| compound | symmetry | system | theory | remark | result |
|---|---|---|---|---|---|
| Hg3Zn5S8 | Pm, no. 6 | +2% uniaxial strain along [010] | PET-OMAD-S (machine-learned potential) | - | average volume per atom 21 A^3/atom |
| HfSi2O6 | C222, no. 21 | +2.4% shear strain between [100] and [001] | GGA-PBEsol | - | mean nearest-neighbor separation 1.657 Å; shortest center-to-vertex distance in the Si coordination polyhedron 1.620 Å; longest center-to-vertex distance in the Si coordination polyhedron 1.626 Å |
| NaCl-type vanadium monohydride | - | - | GGA-PBE | - | DOS near E_F (about ±0.2 eV) 0.809 states/eV per atom; ⟨v_F⟩ 2.942 10⁵ m/s |
| In2GaAlS6 | P-6m2, no. 187 | at 1.5 GPa | GGA-PBEsol | doubtful | directional harmonic mean hole mass ⟨1/m_h*⟩⁻¹ 0.789 mₑ |